PdAg2Sn4 (R-3m); BEEF-vdW; DOS within ~0.2 eV of E_F 0.479 states/eV per atom
MoCrN (No. 129); DFT-PBEsol; DOS within ~0.2 eV of E_F 0.534 states/eV per atom; VRH shear modulus G 150.8 GPa; Young's modulus (Voigt–Reuss–Hill average) 391.6 GPa; elastic tensor component C11 556.9 GPa; elastic tensor component C12 307.4 GPa; elastic tensor component C13 159.9 GPa
PtCuAl (No. 164); DFT-PBEsol; DOS within ~0.2 eV of E_F 0.309 states/eV per atom; elastic tensor component C11 272.8 GPa; elastic tensor component C12 159.0 GPa; elastic tensor component C13 103.4 GPa; elastic tensor component C33 297.2 GPa; elastic tensor component C44 29.85 GPa
PtAuAgZn (No. 99); vdW-DF3-opt2; DOS within ~0.2 eV of E_F 0.268 states/eV per atom; average band velocity magnitude at E_F 10.14 10⁵ m/s
GaAl₃ (No. 12); BLYP; DOS within ~0.2 eV of E_F 0.427 states/eV per atom; average band velocity magnitude at E_F 12.04 10⁵ m/s
Zr₂ZnAl (No. 47); MS-B86bl; DOS within ~0.2 eV of E_F 0.708 states/eV per atom; average band velocity magnitude at E_F 3.420 10⁵ m/s
TaNbRu₂ (No. 123); DFT-PBEsol; DOS within ~0.2 eV of E_F 0.845 states/eV per atom; average band velocity magnitude at E_F 4.128 10⁵ m/s; VRH shear modulus G 88.25 GPa; Young's modulus (Voigt–Reuss–Hill average) 237.5 GPa; elastic tensor component C11 426.9 GPa; elastic tensor component C12 154.3 GPa
Rb₂NaBeF₆ (No. 225); DFT-r2SCAN (remark: doubtful: the average over energy may be far from the value at the Fermi level itself, and can even change the other way); DOS within ~0.2 eV of E_F 1.387 states/eV per atom
TiMo₂CN₂ (No. 156); DFT-PBEsol; DOS within ~0.2 eV of E_F 0.391 states/eV per atom; spin polarisation of the electronic states near the Fermi level -5.42 %; maximum spin magnetic moment on a single atom 0.118 μ_B
L12 Ag₃In; rMGGAC; DOS within ~0.2 eV of E_F 0.288 states/eV per atom; average band velocity magnitude at E_F 12.65 10⁵ m/s
TiGe₂ (No. 180); DFT-r2SCAN; DOS within ~0.2 eV of E_F 0.422 states/eV per atom
ZrPdGa (No. 187); WC (remark: doubtful); DOS within ~0.2 eV of E_F 0.604 states/eV per atom
GaAs (No. 194), with the lattice vectors of AlAs; WC; DOS within ~0.2 eV of E_F 0.402 states/eV per atom; average band velocity magnitude at E_F 8.099 10⁵ m/s
WMnCrAl (No. 216); DFT-HSE06; DOS within ~0.2 eV of E_F 0.473 states/eV per atom; spin polarisation of the electronic states near the Fermi level 18.64 %; maximum spin magnetic moment on a single atom 3.881 μ_B
La4Hf (R-3m), at 2 GPa; DFT-r2SCAN; DOS within ~0.2 eV of E_F 1.321 states/eV per atom
FePt₂Ni (No. 123); OFR2; DOS within ~0.2 eV of E_F 0.772 states/eV per atom; average band velocity magnitude at E_F 3.667 10⁵ m/s; spin polarisation of the electronic states near the Fermi level -53.73 %; maximum spin magnetic moment on a single atom 3.204 μ_B
BaLa₃Pd (No. 221); WC; DOS within ~0.2 eV of E_F 2.374 states/eV per atom
BaCaZnIn (No. 216); optB88-vdW; DOS within ~0.2 eV of E_F 0.791 states/eV per atom; average band velocity magnitude at E_F 4.157 10⁵ m/s
CuGaW2O6 (R3); rev-vdW-DF2; DOS within ~0.2 eV of E_F 0.523 states/eV per atom
TaRe₂S₅Se (No. 156); rVV10; DOS within ~0.2 eV of E_F 0.844 states/eV per atom; spin polarisation of the electronic states near the Fermi level 15.09 %; VRH shear modulus G 15.13 GPa; Young's modulus (Voigt–Reuss–Hill average) 41.24 GPa; elastic tensor component C11 93.42 GPa; elastic tensor component C12 70.93 GPa
C15 TaV₂; optB88-vdW; DOS within ~0.2 eV of E_F 1.453 states/eV per atom
Ag₆InSn (No. 225); DFT-r2SCAN; DOS within ~0.2 eV of E_F 0.285 states/eV per atom
Cu3Se2 (R32), on the lattice of Pd3Se2; DFT-HSE06; DOS within ~0.2 eV of E_F 0.815 states/eV per atom
Ta₂W₅ (No. 166); DFT-PBEsol; DOS within ~0.2 eV of E_F 0.372 states/eV per atom; VRH shear modulus G 128.7 GPa; Young's modulus (Voigt–Reuss–Hill average) 336.2 GPa; elastic tensor component C11 459.2 GPa; elastic tensor component C12 201.8 GPa; elastic tensor component C13 210.7 GPa
TiTaWCu (No. 216); SCAN+rVV10; DOS within ~0.2 eV of E_F 0.829 states/eV per atom; average band velocity magnitude at E_F 3.500 10⁵ m/s
LaHf2CoIr (Cmcm); DFT-PBEsol; DOS within ~0.2 eV of E_F 0.799 states/eV per atom; VRH shear modulus G 34.53 GPa; Young's modulus (Voigt–Reuss–Hill average) 94.99 GPa; isotropic Poisson ratio (VRH) 0.376; polycrystalline P-wave velocity 3.785 km/s; v_t (polycrystal) 1.690 km/s
LaZrSi₃ (No. 194), with the lattice vectors of LaTaSi₃; DFT-r2SCAN; DOS within ~0.2 eV of E_F 0.226 states/eV per atom
VFeBi (No. 194); DFT (LDA); DOS within ~0.2 eV of E_F 1.565 states/eV per atom
V2AlC MAX phase (P63/mmc), -1.5% biaxial strain in the (10-10) plane, other dimensions held; DFT-PBEsol; DOS within ~0.2 eV of E_F 0.529 states/eV per atom; ΔE vs. the undeformed cell 7.809 meV per atom; average in-plane stress (tensile positive) -7.293 GPa
Sr3YO (Pm-3m); DFT (LDA); DOS within ~0.2 eV of E_F 0.938 states/eV per atom; VRH shear modulus G 17.46 GPa; Young's modulus (Voigt–Reuss–Hill average) 45.11 GPa; elastic tensor component C11 45.89 GPa; elastic tensor component C12 31.16 GPa; elastic tensor component C44 30.73 GPa
ZnAl₃ (No. 12); DFT (LDA); DOS within ~0.2 eV of E_F 0.361 states/eV per atom; average band velocity magnitude at E_F 12.38 10⁵ m/s
MoNbPd4 (Pmmm); DFT (LDA); DOS within ~0.2 eV of E_F 0.653 states/eV per atom